Simulation summary

The band of the Si-B stretch of B bonded to two Cl and Si (mixed with the symmetric B-Cl stretch of Cl bonded to B; one mode per cell) at the reacting site after the step Si-H* + BCl3 → Si-BCl2* + HCl on Si(100)-(2×1)-H phase with all dimers doubly occupied as H–Si–Si–H (in-plane cell area of 1.2 nm²) was studied in rev-vdW-DF2 (remark: not checked against measurements; the product may have lower forms), where its IR intensity per cell with the field normal to the surface equals 42 km/mol.

The band of the symmetric C-O stretch of O bonded to C and Hf (mixed with the C-C stretch of C bonded to C and two O; skeletal bend at C bonded to C and two O; one mode per cell) at the reacting site after the step OH* + CF3COOH → O2CCF3* + H2O on hydroxylated (-111) surface of monoclinic HfO2 with 2.3 terminal OH/nm² and 2.3 bridging OH/nm² (in-plane cell area of 1.3 nm²) was studied in r2SCAN+rVV10 (remark: not checked against measurements; the product may have lower forms), where its IR intensity per cell with the field normal to the surface equals 37 km/mol.

The band of the torsion of OH bonded to Si (mixed with the bend of OH bonded to Hf; 2 modes per cell) at the reacting site after the step Hf-O-H* + SiCl4 → Hf-O-SiCl3* + HCl (earlier: HfCl4 binds at O-H and loses Cl as HCl, then H2O replaces the grafted group's Cl with OH, releasing HCl (three times)) on α-cristobalite SiO2(101) with 4.9 single silanols per nm² (1.6 nm² cell) was studied in r2SCAN+rVV10 (remark: not checked against measurements; the product may have lower forms), where its IR intensity per cell with the field normal to the surface equals 13 km/mol.

Within PBEsol, the band of the Si-N stretch of NH2 bonded to Si (mixed with the motion of the slab's own bonds; 2 modes per cell) at the reacting site before the step N-H* + Hf(MeCp)2Me(OMe) → N-Hf(MeCp)2(OMe)* + CH4 on β-Si3N4(0001) with 6.0 NH2 and 6.0 NH per nm² (1.5 nm² cell) (remark: not checked against measurements) is found to have an IR intensity per cell with the field normal to the surface of 35 km/mol.